r²SCAN run on La3Cu4Au2 (space group C2/m) finished: (ρλ)_max (worst transport axis) = 18.9 ×10⁻¹⁶ Ω m²